ZrO₂(001) (monoclinic, clean surface), S atom (in C2H5S; bonded to C, and to 2 Zr of the surface) of reacted EtSH (split into C2H5S (on Zr) and H (on O)), adsorbed at a surface density of 0.93 × 10¹⁴ per cm²
functional: HSE06 ΔSCF on r2SCAN+rVV10 geometries
remark: its lab check passed, but had no case like this; the surface is metastable, as it has a lower form; other products may be lower
S 2p3/2 binding energy (referenced to the vacuum level of the adsorbate-free surface, calibrated to one measured line): 167.16 eV

amorphous Al2O3 on amorphous InGaZn4O7, added S atom (bonded to 2 Zn at 2.24 to 2.26 Å, 1 Al at 2.29 Å and 1 Ga at 2.31 Å; 0.1 Å into the amorphous Al2O3 from the interface) at an O vacancy with added S (charge 0; 0.1 Å into the amorphous Al2O3 from the interface) in a stack
functional: PBEsol ΔSCF on HSE06 geometries
remark: atoms' shifts narrowly missed their lab check; one small model of the interface; includes a wider rearrangement of the stack
core-level S 2p3/2 binding energy (on a scale that puts the mean O 1s line of the amorphous Al2O3 at 531 eV, calibrated to one measured line of each element): 161.93 eV

hydroxylated (111) surface of bixbyite-type Y₂O₃ with a bridging OH coverage of 3.1 nm⁻², S atom (in CH3O3S; bonded to 3 O and C) of the adsorbed product of the step OH* + MeSO3H → O3SMe* + H2O, adsorbed at a surface density of 0.52 × 10¹⁴ per cm²
functional: PBEsol ΔSCF on r2SCAN+rVV10 geometries
remark: its lab check passed, but had no case like this; the product may have lower forms
S 2p3/2 binding energy (referenced to the vacuum level of the adsorbate-free surface, calibrated to one measured line): 172.83 eV

α-cristobalite SiO₂(101) slab terminated by 2.4 Me3SiO and 2.4 OH groups per nm² of surface, S atom (bonded to C and Si of the surface) of reacted atomic S (turned into CH3S (with CH3 from the slab, on Si)), adsorbed at a surface density of 0.61 × 10¹⁴ per cm²
functional: HSE06 ΔSCF on r2SCAN+rVV10 geometries
remark: its lab check passed, but had no case like this; one of several forms of this termination; other products may be lower
S 2p3/2 binding energy (referenced to the vacuum level of the adsorbate-free surface, calibrated to one measured line): 167.21 eV